Calculated properties

4H-SiC, Sc$_{C}$, 4H polytype, hexagonal C site, charge state +1, Sc relaxed off-center, resembling a vacancy-interstitial pair
functional: r2SCAN + T-matrix
remark: not checked against measurements; the defect's scattering is probably a little low; a charged defect's resonance can depend on the cell's size
first (lowest) phonon-scattering resonance frequency, from phase shifts, whether sharp or broad: 6.1 THz